HSE06 predicts that Ge2 La2 Sc1 in Immm, orthorhombic has a volume of 26.4 Å³/atom.

r2SCAN gives In5 Sr1 in F-43m, cubic a Drude plasma energy (mean over directions) of 6.292 eV and a resistivity times mean free path, ρλ (mean over directions) of 11.07 10⁻¹⁶ Ω m².

r2SCAN+D3(BJ) gives O2 Pd1 in P63mc, hexagonal (+0.5% biaxial strain in the (0001) plane) a lattice constant a of 3.071 Å, a lattice constant c of 8.357 Å, a density of 6.734 g/cm³, a mean distance to the nearest neighbour of 2.016 Å, a shortest distance from Pd to its first shell of neighbours of 2.016 Å and a longest distance from Pd to its first shell of neighbours of 2.016 Å. Experimentally, unstrained O2 Pd1 (rutile, P42/mnm) has a density of 7.44 g/cm³ (powder, pycnometric).

r2SCAN gives Mo1 Ti5 in P4/mmm, tetragonal a resistivity times mean free path, ρλ (along c) of 16.36 10⁻¹⁶ Ω m².